First-principles data

Formula, System, Method, Remark, Result
H-terminated Si(111) (one H per surface Si atom), "ordered monolayer of the alkene C14H28 (Si-H* + R-CH=CH2 → Si-CH2CH2R*, R = dodecyl), surface density 3.91 molecules per nm², 2 in each cell", BEEF-vdW on rev-vdW-DF2 geometries, not checked against measurements, reaction energy per molecule relative to the uncoated surface and gas-phase molecules (negative = favorable) -1.73 eV
low-density amorphous InGaZnO4 (5.53 g/cm³), "In atom (neighbours O at 2.14, 2.14, 2.17, 2.25, 2.28 and 2.47 Å; nearest metal Zn at 3.02 Å; 5.07 Å from the defect) at an O vacancy (charge +1; the missing O was bonded to 1 In and 2 Ga; nearest metals Ga at 1.7 Å, In at 2.2 Å, Ga at 2.5 Å, Zn at 3.0 Å and Ga at 3.5 Å)", LAK on r²SCAN geometries, not checked against measurements; a learned potential made the glass; it may ionize in a larger cell; the isotropic part lacks core polarization; this form is never the stable one in HSE06, A_iso(¹¹⁵In) 42.3 MHz; ¹¹⁵In hyperfine coupling tensor principal component (smallest in magnitude) 41.0 MHz; A_mid(¹¹⁵In) (hyperfine principal value of intermediate magnitude) 41.2 MHz; largest-magnitude eigenvalue of the In-115 hyperfine matrix 44.6 MHz
clean AlN(10-10) surface, "Cl atom (in ClH2Si; bonded to Si, and to Al of the surface) of reacted SiH2Cl2 (split into ClH2Si (on Al and N) and Cl (on Al)), surface coverage 1.08 nm⁻²", HSE06 ΔSCF on r²SCAN+rVV10 geometries, not checked against measurements; other products may be lower, chemical shift ΔEb of the chlorine 2p3/2 binding energy relative to chlorine bonded to silicon in SiH2Cl2 vapour -1.47 eV
4H-SiC(0001) with all other sites capped by H, "reaction CH3* → CH2* + H* (decomposition of an adsorbed fragment; the group's H moves to a surface Si atom that is two bonds from its site) at two neighbouring top atoms (Si-CH3 and bare Si), 0.98 nm² supercell", HSE06-D3(BJ)//r²SCAN+rVV10, not checked against measurements, energy of the products relative to the reactants 0.58 eV
α-quartz SiO2, "interstitial sulfur (S_{i}) diffusion, path: the lowest for long-range travel along one line, charge 0", DFT-HSE06, not checked against measurements, E_mig 0.98 eV
bare Mo(110) slab, "S atom (bonded to 3 O and C) of intact adsorbed MeSO3H, surface coverage 0.89 nm⁻²", r²SCAN ΔSCF on r²SCAN+rVV10 geometries, "not checked against measurements; at best metastable, as a reacted form is lower", "core-level S 2p3/2 binding-energy shift (relative to S bonded to 3 O and C in gaseous MeSO3H, after adding the adsorbate-free surface's work function) -0.68 eV; initial-state part of the S 2p3/2 shift (relative to S bonded to 3 O and C in gaseous MeSO3H, after adding the adsorbate-free surface's work function) 2.14 eV; final-state (screening) part of the S 2p3/2 shift (relative to S bonded to 3 O and C in gaseous MeSO3H, after adding the adsorbate-free surface's work function) -2.82 eV"
"amorphous HfO2, initial OH coverage 6.7 nm⁻², adsorbed HF amount 1.7 nm⁻²", "removal of one surface atom as H2O(g), 1.20 nm² supercell", RPBE//r²SCAN+rVV10, "not checked against measurements; a rebuilt layer, which a real surface needn't reach; an upper bound; one patch of a glass that a learned potential made", "energy of removal at the most favourable site found, using surface ligands where any are needed 0.96 eV"
TiF4 adsorbed on bare Ru(0001), "coverage 0.99 per nm², intact", r²SCAN+rVV10, -, net atoms-in-molecules (Bader) charge on the adsorbate -0.62 e; work function change upon adsorption 0.46 eV
bcc W(110) / 4 atomic planes of hcp Ti(0001) / fcc Cu(111) junction, "bottom-up layer order, 10:9:12 surface meshes in the common cell, largest strain 2.2%, in-plane misorientation of close-packed rows 0° between layers 1 and 2 and 29° between layers 2 and 3", DFT-PBEsol, the same calculation in r2SCAN missed its lab check; an idealized interface, work of adhesion (between the lower W and the Ti) 5.31 J/m²; work of adhesion Wad at the Ti/upper Cu interface 3.59 J m-2
a-HfF4, "ligand transfer F* + Hacac → acac* + HF, which hands acac to a top Hf atom (originally bonded to 6 F), 1.39 nm² supercell", r²SCAN+rVV10, not checked against measurements; one site of one small amorphous model, "energy of adsorption before the reaction step (negative if bound) -1.82 eV; E_rxn, isolated reactants to isolated products -0.81 eV; E(adsorbed products) − E(separated reactants) -1.23 eV; E_des(product) 0.42 eV; reaction energy with the surface in its lowest-energy configuration found, separated reactants to separated products -0.92 eV"
Mo-substitutional Co in freestanding ML 2H-MoSe2, -, rev-vdW-DF2, such values missed their lab check, (0/-1) CTL above the VBM 1.23 eV; (0/-1) CTL below the CBM 0.26 eV; (0/-1) charge transition level relative to the vacuum level -4.30 eV; (-1/-2) CTL above the VBM 2.08 eV; (-1/-2) CTL below the CBM -0.58 eV; (-1/-2) charge transition level relative to the vacuum level -3.46 eV
gas-phase ion-pair formation e⁻ + SnF4(NHMe2) → SnF3(NHMe2)⁺ + F⁻ + e⁻, -, r²SCAN-D4//ωB97X-D3(BJ), not checked against measurements, thermodynamic threshold (T = 0 K) 8.92 eV